DFT results

Formula & Space group & System & Theory & Remark & Result & measured \\
\hline
germanium (Ge) & Ia$\bar{3}$ & (110)-oriented surface, slab thickness 7.4 Å, H-passivated & rSCAN & - & electron affinity (EA) 3.90 eV & - \\
B2 NiMn & Pm$\bar{3}$m & (110)-oriented surface, 10.3-Å-thick slab & DFT-r2SCAN & - & net magnetization 2.34 μ_B/atom & - \\
Ta$_{3}$VSe$_{8}$ & C2/m & 2D sheet, 1L & MACE-MPA-0 (machine-learned potential) & doubtful: it includes the strain energy of another functional's geometry & ΔH$_{f}$ -0.76 eV/atom & - \\
BiSbTe$_{3}$ & P2$_{1}$/m & 2D sheet, 2-layer slab & r2SCAN+D3(BJ) & - & electron affinity (EA) 4.31 eV & - \\
FeCo$_{2}$Ni$_{2}$ & C2/m & (100)-oriented surface, 10.6-Å-thick slab & MEAM (force field) & - & surface energy σ 2.06 J/m² & - \\
HfZrSe$_{2}$Te$_{2}$ & Pm & 2D sheet, 2-layer slab & DFT (LDA) & doubtful: the k-mesh, or the interpolation on it, may be too coarse & density of states N(E) averaged over approximately E$_{F}$ ± 0.2 eV 0.196 states/eV per atom & - \\
CrFeNi$_{4}$S$_{8}$ & F$\bar{4}$3m & - & AM05 & - & calculated band gap 0.00 eV & - \\
Zr2CrB2 & P4/mbm & Hf substituting for Zr, 1 in 12 & DFT-PBE & not the ground state & density of states N(E) averaged over approximately E$_{F}$ ± 0.4 eV 0.691 states/eV per atom; spin polarization ratio near the Fermi energy -35.47 %; total spin moment per cell 5.251 μ_B; maximum local spin moment 1.026 μ_B & - \\
HfZrSnSe$_{6}$ & P312 & 2D sheet, 2-layer slab & DFT-PBE & - & electron affinity (EA) 5.69 eV & - \\
TiGe$_{3}$O$_{8}$ & C2/m & nitrogen replacing oxygen (site 2 of 3), 6.25% N doping & DFT-PBEsol & - & lattice constant a 8.976 Å; lattice parameter b 5.852 Å; unit cell dimension c 4.486 Å; average of the 3 shortest interatomic distances from the doping site 1.939 Å; ΔV/V (per-atom volumes) 0.791 % & - \\
SiSbAsO$_{7}$ & P6$_{3}$ & - & SevenNet-0 (machine-learned potential) & - & B$_{0}$ 58 GPa & - \\
Ru & Fm-3m & (111) surface, 10.9 Å film & RPBE & - & calculated band gap 0.00 eV & bulk Ru (hexagonal, P63/mmc): band gap = 0 eV (a metal, no gap) \\